Computed values

With r2SCAN+U, we obtain for Li2MnO7P2 (P21/c) an elastic constant (C46) of 0.8 GPa.
Calculations on CuNiGeS4 (Imma) with DFT (r2SCAN) yield a plasma frequency of 1.79 eV, a rms Fermi velocity of 2.73 ×10⁵ m/s, a resistivity times mean free path of 45.8 ×10⁻¹⁶ Ω m², a lowest plasma frequency of 1.55 eV, a highest plasma frequency of 1.92 eV and a resistivity times mean free path along best axis of 37.7 ×10⁻¹⁶ Ω m².